Calculated properties

Mo1 Ni4 Re1 (100) (C2/m, No. 12), film thickness 3.8 Å; PBEsol (remark: doubtful: it includes the strain energy of another functional's geometry); specific surface energy 3.40 J m-2
In1 Sb1 Se1 Te2 (R3m, No. 160), two-dimensional structure, 1L nanosheet; MACE-MPA-0+D3(BJ) (machine-learned potential); formation energy from the elements -0.19 eV atom⁻¹
GaAl4P3As2 (R3m); PBEsol; elastic stiffness constant C13 41.99 GPa; elastic stiffness constant C33 155.9 GPa; elastic stiffness constant C44 38.77 GPa
germanium nitride (I-43d, No. 220), Bi_{Ge} defect, site fraction 1/12; PBEsol; lattice constant a 6.935 Å; average bond length at the dopant site (4 nearest neighbors) 2.174 Å; relative change in mean atomic volume 4.361 %
Al5 As1 Sb4 (I-4, No. 82); MACE-MPA-0 (machine-learned potential); formation energy from the elements -0.21 eV atom⁻¹
Hf1 O6 Sr2 Ti1 (Fm-3m, No. 225); PBE; formation energy from the elements -3.20 eV atom⁻¹
Ca1 Cd1 F4 (P4/mmm, No. 123); WC (remark: doubtful: it includes the strain energy of another functional's geometry); mixing energy relative to CaF2 and CdF2 in the Fm-3m structure 2.187 meV per atom
Na6ZnSn2 (C2/m), (010) surface, 8.1 Å film; PBEsol; specific surface energy 0.44 J m-2